formula & case & theory & remark & activation free energy at 80 °C (largest rise from the reactants or any earlier minimum) [kJ/mol] & log10 k (Eyring, per bond, k in s⁻¹, 80 °C, 1 M etchant) & activation free energy at 160 °C (largest rise from the reactants or any earlier minimum) [kJ/mol] & log10 k (Eyring, per bond, k in s⁻¹, 160 °C, 1 M etchant) \\
\hline
aqueous cleavage of the Ge-O bond of Ge(GeH3)2(OH)-OGeH3 (a cluster model of germanium's native oxide) by acid hydrolysis with H3O⁺ & with 3 extra explicit water molecules and 1 M etchant, via an associative route & ωB97M-V/SMD//B3LYP-D4 & this method missed its lab check; the change with temperature is unreliable & 42.1 & 6.6 & 58.3 & 5.9 \\